DFT results

gas-phase dissociative ionization e⁻ + CoCl2(NCMe) → CoCl(NCMe)⁺ + Cl + 2 e⁻, NCMe: acetonitrile
functional: PBE0-D3(BJ)//ωB97X-D3(BJ)
remark: not checked against measurements
thermodynamic threshold (T = 0 K): 10.54 eV

the gas-phase ion-pair formation e⁻ + CF2ClI → CFClI⁺ + F⁻ + e⁻
functional: r²SCAN-D4//ωB97X-D3(BJ)
remark: not checked against measurements
thermodynamic threshold (T = 0 K): 9.30 eV